compound  symmetry  case  lab value  method  remark  result
(11-20)-oriented rhombohedral KScSe2 surface  R3m, rhombohedral  thickness t = 13.8 Å  -  r2SCAN meta-GGA  -  E_surf 0.53 J m⁻²
Ba2IrPdIn4  Amm2  -  -  DFT (PBEsol)  -  frequency of the lowest Γ-point optical mode (negative values denote imaginary frequencies) 65.27 cm-1
orthorhombic In2SnMoO8  Cmmm, orthorhombic  -  -  TASK  -  calculated max. energy gap near EF 1.665 eV; calculated gap between the highest occupied and lowest unoccupied levels 1.665 eV
(0001)-oriented hexagonal cobalt surface  P6/mmm, hexagonal  thickness t = 5.6 Å  Co (phase not stated): mean surface energy = 1.95 J/m² (at melting point)  PET-OMat-S (machine-learned potential)  -  E_surf 2.26 J m⁻²
(0 1 0)-oriented orthorhombic MgHg2SSe2 surface  Cmc2_1, orthorhombic  thickness t = 10.9 Å  -  r2SCAN meta-GGA  -  E_vac − E_CBM 4.55 eV
orthorhombic TiPt4  Imma, orthorhombic  -  -  PET-OMat-S (machine-learned potential)  -  frequency of the lowest Γ-point optical mode (negative values denote imaginary frequencies) 52.17 cm-1
Mg3In2Ga  -  slab cut parallel to the (010) plane, ~14 Å thick ({110} of the parent tetragonal lattice), outermost Ga replaced by Al  -  DFT (PBEsol)  -  ⟨dNN⟩ 3.019 Å; vertical height h between the lowest and highest atoms 11.64 Å; shortest interatomic distance between a substituted site and the remainder of the film 2.999 Å
tetragonal NpOS  P4/nmm, tetragonal  -  -  r2SCAN meta-GGA  -  net spin moment 1.00 μB per atom
MgPd6Ga8  -  slab cut parallel to the (10-11) plane, ≈12-Å-thick layer with the outermost Ga substituted by Al, indices in the ordered crystal's lattice basis  -  HSE06 hybrid DFT  -  density of states within about 0.2 eV of the Fermi energy 0.235 states/eV per atom
orthorhombic In5P2AsSb2  F222, orthorhombic  Fe substitutional on In (next to 4 Sb), on 1 of 15 sublattice sites  -  DFT (PBEsol)  -  substitution energy E_sub 1.46 eV
(1 0 1)-oriented tetragonal LaInOSe2 surface  P4/nmm, tetragonal  thickness t = 7.8 Å  -  N12  -  valence band maximum below the vacuum level 3.94 eV
orthorhombic Li4Mn2Br7Cl  Imm2, orthorhombic  dopants on mutually distant sites  -  mBEEF  -  total magnetic moment per cell 20 μB; max. atomic spin moment ms 4.564 μB
La2Rh3ZnP4  P-4m2  Li substituting for Zn, 1 in 4  -  r2SCAN+SOC  -  substitution energy E_sub -0.93 eV
tetragonal KAgSe  P4/nmm, tetragonal  -  -  HSEsol  -  calculated Eg^dir 1.268 eV
monoclinic Rb2Na2Cu2SbP  Pm, monoclinic  -  -  HSE06 hybrid DFT  -  formation energy -0.38 eV atom⁻¹
NbW2S5Te  -  neutral W-site vacancy (next to 4 S and 2 Te) in a sheet, 27 atoms/cell  -  HSE06 hybrid DFT  -  density of states within about 0.4 eV of the Fermi energy 0.271 states/eV per atom
Hf4SnSe8Te2  P3m1  As substituting for Te (site 1 of 2), 1 in 6  -  PET-OMAD-S (machine-learned potential)  doubtful: it includes the strain energy of another functional's geometry  substitution energy E_sub 0.94 eV
monoclinic Cr3Ni3C2N2  Cm, monoclinic  -  -  BEEF-vdW  -  calculated band gap 0.00 eV
(1 0 1)-oriented tetragonal Zr2TiZn3 surface  P4/mmm, tetragonal  thickness t = 6.1 Å  -  r2SCAN meta-GGA  -  work function 3.78 eV
MgEr2  I4/mmm  -  -  r2SCAN meta-GGA  doubtful  atomic volume 28.8 Å^3/atom
monoclinic HfZrSSe3  Cm, monoclinic  free-standing 2D crystal, 1-layer slab  -  r2SCAN+D3(BJ)  -  formation energy -1.56 eV atom⁻¹
rhombohedral lanthanum gallate  R-3c, rhombohedral  Eu substitutional on La, on 1 of 8 sublattice sites  -  DD-RSH-CAM  -  calculated gap between the highest occupied and lowest unoccupied levels 6.805 eV; total magnetic moment per cell 6 μB; max. atomic spin moment ms 5.997 μB
trigonal RbKNaSb  P-3m1, trigonal  -  -  MS1  -  effective mass of electrons 0.17 m₀
(0 0 1)-oriented cubic RhSbS surface  P2_13, cubic  thickness t = 12.0 Å  -  HSE06 hybrid DFT  -  calculated band gap 0.81 eV
(1 1 0)-oriented tetragonal Zn2OSe surface  I-42d, tetragonal  thickness t = 5.4 Å  -  r2SCAN meta-GGA  -  valence band maximum below the vacuum level 5.95 eV
(11-20)-oriented hexagonal CeGa2 surface  P6/mmm, hexagonal  thickness t = 4.2 Å  -  DFT (PBEsol)  -  work function 3.94 eV
(0 0 1)-oriented monoclinic Co6Cu surface  C2/m, monoclinic  thickness t = 22.0 Å  -  DFT (PBEsol)  -  net spin moment 1.42 μB per atom
(11-20)-oriented rhombohedral TiPt2Al4 surface  R-3m, rhombohedral  thickness t = 10.7 Å  -  r2SCAN meta-GGA  doubtful  work function 4.57 eV
(1 0 0)-oriented tetragonal YPdBC surface  P4/nmm, tetragonal  thickness t = 7.4 Å  -  r2SCAN+D3(BJ)  -  E_surf 2.14 J m⁻²
tetragonal Cu5GaAl2  I4/mmm, tetragonal  -  -  DFT (PBEsol)  -  atomic volume 12.4 Å^3/atom
CaAuIn2  Cmcm  -  -  vdW-DF-cx  doubtful: it includes the strain energy of another functional's geometry  formation energy -0.56 eV atom⁻¹
tetragonal RhPd2In4  I4/mmm, tetragonal  neutral antisite Rh on the Pd sublattice, 28-atom supercell, elemental reference states  -  r2SCAN+SOC  doubtful: it includes the strain energy of another functional's geometry  formation enthalpy 0.03 eV